First-principles data

SCAN+rVV10 predicts that the (110) surface of NbCoCuIn (F-43m) (4.3 Å film) (remark: doubtful: it includes the strain energy of another functional's geometry) has a surface energy σ of 1.91 J m-2.